First-principles data

Li2PbSnTe3 (Pnma) by r²SCAN+rVV10 → crystal density 5.74 g/cm3, cohesive energy Ec 3.09 eV/atom
Hg3In2Te5Br2 (Amm2) by r²SCAN+rVV10 → crystal density 6.52 g/cm3, cohesive energy Ec 2.33 eV/atom
rhombohedral Be2B2C (R-3m, no. 166) by r²SCAN → crystal density 2.60 g/cm3, energy above the convex hull of competing phases 487 meV atom⁻¹, cohesive energy Ec 5.25 eV/atom, DOS at EF 0.09 per eV per atom
monoclinic LiSrB3S6 (Cc, no. 9) by r²SCAN → crystal density 2.28 g/cm3, energy above the convex hull of competing phases -5 meV atom⁻¹, cohesive energy Ec 4.65 eV/atom
tetragonal CsAg2VO4 (I-42m, no. 121) by r²SCAN → crystal density 5.76 g/cm3, energy above the convex hull of competing phases 36 meV atom⁻¹, cohesive energy Ec 4.42 eV/atom
tetragonal NaDyPb2 (I4/mmm, no. 139) by r²SCAN → crystal density 9.14 g/cm3, DOS at EF 0.344 per eV per atom
tetragonal Nb4WTe4 (I4/m, no. 87) by r²SCAN → crystal density 8.25 g/cm3, cohesive energy Ec 5.15 eV/atom
gudmundite (FeSbS) by r²SCAN → crystal density 7.05 g/cm3, energy above the convex hull of competing phases 114 meV atom⁻¹, cohesive energy Ec 3.64 eV/atom; vs observed: density 6.72 g/cm³ (gudmundite, measured on natural mineral)
cubic Pt4Al5Si3 (P-43m, no. 215) by GGA-PBEsol → crystal density 8.44 g/cm3, DOS at EF 0.35 per eV per atom
tetragonal LiSrCo4P4 (P4/mmm, no. 123) by GGA-PBEsol → crystal density 5.41 g/cm3, DOS at EF 0.57 per eV per atom
tetragonal copper manganese arsenide by r²SCAN → crystal density 7.09 g/cm3, energy above the convex hull of competing phases 54 meV atom⁻¹, cohesive energy Ec 3.57 eV/atom, DOS at EF 0.13 per eV per atom
monoclinic Ba2Sr4N3H3 (Cm, no. 8) by r²SCAN+rVV10 → crystal density 4.48 g/cm3, energy above the convex hull of competing phases 12 meV atom⁻¹, cohesive energy Ec 3.57 eV/atom
orthorhombic silicon difluoride (Pnma, no. 62) by r²SCAN+rVV10 → crystal density 2.59 g/cm3, cohesive energy Ec 4.84 eV/atom
Y2CoIn8 (P4/mmm) by r²SCAN → crystal density 7.61 g/cm3, energy above the convex hull of competing phases -2 meV atom⁻¹, cohesive energy Ec 3.31 eV/atom, DOS at EF 0.37 per eV per atom
B2 iron rhodium (Pm-3m, no. 221) by r²SCAN → crystal density 9.84 g/cm3, energy above the convex hull of competing phases -33 meV atom⁻¹, cohesive energy Ec 5.29 eV/atom, DOS at EF 0.86 per eV per atom
Ca2PdTe (R-3m) by r²SCAN+rVV10 → crystal density 4.59 g/cm3, energy above the convex hull of competing phases 199 meV atom⁻¹, cohesive energy Ec 3.93 eV/atom